Cs₂BaXeO₆ [#225] was studied in r2SCAN, where its ρ equals 5.72 g/cc and its cohesive energy (E_coh) equals 3.01 eV/atom.

Sc3Ni2PdAl3 [P-62m] was studied in r2SCAN, where its net spin moment equals 0.0 Bohr magnetons per atom.

Ca6Ni16P7 [Fm-3m] was studied in r2SCAN, where its net spin moment equals 0.0 Bohr magnetons per atom.

Within r²SCAN+U, PbFeO2 [Imma] is found to have a maximal altermagnetic spin-splitting energy of 0.47 eV, a mean altermagnetic band splitting of 0.057 eV and a stabilization energy of the best altermagnetic state over the best non-altermagnetic state of 2.3 meV per magnetic atom.

Within r²SCAN+U, V₂Cl₅F [#43] is found to have a ρ of 2.69 g/cc and an energy relative to the most stable decomposition products of 21 meV/atom.

Within r²SCAN+rVV10, Cs2HgAsBr6 [Fm-3m] is found to have a V/N of 34 Å3/atom.

Within HSE06, SrCuTeF [#129] is found to have a calculated Eg of 2.5 eV.

Within r2SCAN, LaScGe [#139] is found to have a ρ of 5.45 g/cc, an energy relative to the most stable decomposition products of -39 meV/atom and a DOS at the Fermi level of 0.51 per eV per atom.